r²SCAN run on MgAu5Al [P4/mmm] finished: plasma frequency = 7.40 eV, RMS Fermi velocity = 11.3 ×10⁵ m/s, ρλ = 10.7 ×10⁻¹⁶ Ω m², minimum plasma frequency = 7.21 eV, maximum plasma frequency = 7.75 eV, ρλ product along the best axis = 10.2 ×10⁻¹⁶ Ω m²
r²SCAN run on ZrPt₆Ga [#123] finished: plasma frequency = 3.64 eV, RMS Fermi velocity = 4.03 ×10⁵ m/s, ρλ = 16.8 ×10⁻¹⁶ Ω m², minimum plasma frequency = 3.61 eV, maximum plasma frequency = 3.71 eV, ρλ product along the best axis = 16.1 ×10⁻¹⁶ Ω m²
r²SCAN run on Ta₂MnNi₉ [#123] finished: plasma frequency = 2.03 eV, RMS Fermi velocity = 3.60 ×10⁵ m/s, ρλ = 54.7 ×10⁻¹⁶ Ω m², minimum plasma frequency = 1.49 eV, maximum plasma frequency = 2.25 eV, ρλ product along the best axis = 43.1 ×10⁻¹⁶ Ω m²
r²SCAN+rVV10 run on ZnNiTe [R3m] finished: plasma frequency = 3.76 eV, RMS Fermi velocity = 4.33 ×10⁵ m/s, ρλ = 15.8 ×10⁻¹⁶ Ω m², minimum plasma frequency = 1.67 eV, maximum plasma frequency = 4.45 eV, ρλ product along the best axis = 11.4 ×10⁻¹⁶ Ω m²
r²SCAN run on ZrAgB [#164] finished: plasma frequency = 2.79 eV, RMS Fermi velocity = 3.41 ×10⁵ m/s, ρλ = 24.0 ×10⁻¹⁶ Ω m², minimum plasma frequency = 2.15 eV, maximum plasma frequency = 3.06 eV, ρλ product along the best axis = 20.3 ×10⁻¹⁶ Ω m²
r²SCAN run on CaCu4Ga [P-6m2] finished: plasma frequency = 6.35 eV, RMS Fermi velocity = 8.32 ×10⁵ m/s, ρλ = 10.8 ×10⁻¹⁶ Ω m², minimum plasma frequency = 5.55 eV, maximum plasma frequency = 7.71 eV, ρλ product along the best axis = 7.75 ×10⁻¹⁶ Ω m²
r²SCAN+rVV10 run on OsBr2Cl8 [C2/m] finished: plasma frequency = 0.61 eV, RMS Fermi velocity = 1.42 ×10⁵ m/s, ρλ = 235 ×10⁻¹⁶ Ω m², minimum plasma frequency = 0.13 eV, maximum plasma frequency = 0.96 eV, ρλ product along the best axis = 104 ×10⁻¹⁶ Ω m²
r²SCAN run on Zr₂CrPd [#123] finished: plasma frequency = 4.67 eV, RMS Fermi velocity = 4.67 ×10⁵ m/s, ρλ = 11.1 ×10⁻¹⁶ Ω m², minimum plasma frequency = 4.61 eV, maximum plasma frequency = 4.78 eV, ρλ product along the best axis = 11.0 ×10⁻¹⁶ Ω m²
r²SCAN run on Ag₂AuBi [#63] finished: plasma frequency = 5.51 eV, RMS Fermi velocity = 9.40 ×10⁵ m/s, ρλ = 16.1 ×10⁻¹⁶ Ω m², minimum plasma frequency = 5.46 eV, maximum plasma frequency = 5.55 eV, ρλ product along the best axis = 15.1 ×10⁻¹⁶ Ω m²
r²SCAN run on Au₇Zn₃ [#12] finished: plasma frequency = 7.60 eV, RMS Fermi velocity = 11.7 ×10⁵ m/s, ρλ = 10.4 ×10⁻¹⁶ Ω m², minimum plasma frequency = 7.03 eV, maximum plasma frequency = 8.16 eV, ρλ product along the best axis = 9.21 ×10⁻¹⁶ Ω m²
r²SCAN run on Y₃IrPtAl₂Sn₂ [#38] finished: plasma frequency = 3.10 eV, RMS Fermi velocity = 4.51 ×10⁵ m/s, ρλ = 24.7 ×10⁻¹⁶ Ω m², minimum plasma frequency = 2.71 eV, maximum plasma frequency = 3.56 eV, ρλ product along the best axis = 18.3 ×10⁻¹⁶ Ω m²
r²SCAN run on NiPd9Pt2 [P4/mmm] finished: plasma frequency = 5.69 eV, RMS Fermi velocity = 3.75 ×10⁵ m/s, ρλ = 7.51 ×10⁻¹⁶ Ω m², minimum plasma frequency = 5.33 eV, maximum plasma frequency = 5.87 eV, ρλ product along the best axis = 7.00 ×10⁻¹⁶ Ω m²
r²SCAN run on La3Pd2In3 [P-62m] finished: plasma frequency = 3.28 eV, RMS Fermi velocity = 3.93 ×10⁵ m/s, ρλ = 19.2 ×10⁻¹⁶ Ω m², minimum plasma frequency = 2.75 eV, maximum plasma frequency = 4.14 eV, ρλ product along the best axis = 11.4 ×10⁻¹⁶ Ω m²
r²SCAN run on Sc₄Mg₃Zr [#123] finished: plasma frequency = 3.06 eV, RMS Fermi velocity = 3.21 ×10⁵ m/s, ρλ = 18.6 ×10⁻¹⁶ Ω m², minimum plasma frequency = 1.80 eV, maximum plasma frequency = 3.52 eV, ρλ product along the best axis = 14.3 ×10⁻¹⁶ Ω m²
r²SCAN run on WFe₂Ni [#119] finished: plasma frequency = 4.56 eV, RMS Fermi velocity = 4.10 ×10⁵ m/s, ρλ = 10.5 ×10⁻¹⁶ Ω m², minimum plasma frequency = 4.33 eV, maximum plasma frequency = 4.67 eV, ρλ product along the best axis = 10.0 ×10⁻¹⁶ Ω m²
r²SCAN+rVV10 run on La₆RuBi₂ [#189] finished: plasma frequency = 1.70 eV, RMS Fermi velocity = 2.17 ×10⁵ m/s, ρλ = 40.6 ×10⁻¹⁶ Ω m², minimum plasma frequency = 1.53 eV, maximum plasma frequency = 2.00 eV, ρλ product along the best axis = 30.5 ×10⁻¹⁶ Ω m²
r²SCAN run on MnGaCr₄S₈ [#216] finished: plasma frequency = 2.14 eV, RMS Fermi velocity = 3.06 ×10⁵ m/s, ρλ = 34.4 ×10⁻¹⁶ Ω m², transport spin polarisation = 38 %
r²SCAN run on antiperovskite Mn₃RhN finished: plasma frequency = 3.30 eV, RMS Fermi velocity = 3.48 ×10⁵ m/s, ρλ = 17.4 ×10⁻¹⁶ Ω m²
r²SCAN run on ScCoIrSi₂ [#119] finished: plasma frequency = 4.28 eV, RMS Fermi velocity = 4.76 ×10⁵ m/s, ρλ = 14.8 ×10⁻¹⁶ Ω m², minimum plasma frequency = 3.70 eV, maximum plasma frequency = 5.25 eV, ρλ product along the best axis = 10.7 ×10⁻¹⁶ Ω m²
r²SCAN run on Y₆PtAu₅ [#71] finished: plasma frequency = 4.86 eV, RMS Fermi velocity = 6.24 ×10⁵ m/s, ρλ = 13.6 ×10⁻¹⁶ Ω m², minimum plasma frequency = 4.66 eV, maximum plasma frequency = 5.03 eV, ρλ product along the best axis = 12.7 ×10⁻¹⁶ Ω m²
r²SCAN run on Sc₃Ru₄Ga [#123] finished: plasma frequency = 5.97 eV, RMS Fermi velocity = 4.72 ×10⁵ m/s, ρλ = 7.99 ×10⁻¹⁶ Ω m², minimum plasma frequency = 5.45 eV, maximum plasma frequency = 6.21 eV, ρλ product along the best axis = 7.36 ×10⁻¹⁶ Ω m²
r²SCAN run on Ca₂Pd₂ZnAl [#72] finished: plasma frequency = 4.51 eV, RMS Fermi velocity = 5.75 ×10⁵ m/s, ρλ = 15.9 ×10⁻¹⁶ Ω m², minimum plasma frequency = 2.62 eV, maximum plasma frequency = 5.28 eV, ρλ product along the best axis = 11.9 ×10⁻¹⁶ Ω m²
r²SCAN run on CaRhIrSn2 [P4/nmm] finished: plasma frequency = 3.48 eV, RMS Fermi velocity = 4.86 ×10⁵ m/s, ρλ = 21.2 ×10⁻¹⁶ Ω m², minimum plasma frequency = 2.19 eV, maximum plasma frequency = 3.98 eV, ρλ product along the best axis = 16.3 ×10⁻¹⁶ Ω m²
r²SCAN run on SrPt₂In₂ [#12] finished: plasma frequency = 4.42 eV, RMS Fermi velocity = 7.15 ×10⁵ m/s, ρλ = 19.1 ×10⁻¹⁶ Ω m², minimum plasma frequency = 2.88 eV, maximum plasma frequency = 5.20 eV, ρλ product along the best axis = 14.1 ×10⁻¹⁶ Ω m²